Computed values

We ran r²SCAN+rVV10 on polar orthorhombic (Pca21) Hf0.5Zr0.5O2 with Eu on 6.25% of the cation sites and compensating vacancies on 1.56% of the O sites (stress-free, Hf15Zr15Eu2O63 SQS supercell, one configuration) and found that its mean Bader net atomic charge on europium is 2.20 e, its mean Bader net atomic charge on hafnium is 2.73 e, its mean Bader net atomic charge on zirconium is 2.68 e and its mean Bader net atomic charge on oxygen is -1.36 e.
When P42/nmc tetragonal HfO2, Eu on 12.5% of cation sites, compensating O vacancies on 3.12% of O sites (stress-free, Hf28Eu4O62 SQS supercell, one configuration) is calculated with r²SCAN+rVV10 (remark: the tetragonal cell is distorted, and is tetragonal only on average), the mean Bader net atomic charge on europium is 2.23 e, the mean Bader net atomic charge on hafnium is 2.73 e and the mean Bader net atomic charge on oxygen is -1.38 e.